First-principles data

AuCsF<sub>3</sub> (No. 139); r2SCAN+rVV10; energy of formation: -1.93 eV/atom
Rh<sub>7</sub>U<sub>4</sub>Sb<sub>6</sub> (No. 229); PBE; largest atomic moment: 2.24 μB; magnetisation: 0.35 T; size of the spin polarisation at Fermi level: 50 %; lead of parallel spins over the best other order: 0.0 meV per magnetic atom
AlCoLiO<sub>4</sub> (No. 15); r2SCAN+U; net moment: 0.00 μB/atom
Na₂CoOTe (Ima2, no. 46); r2SCAN; volume: 17.8 Å³/atom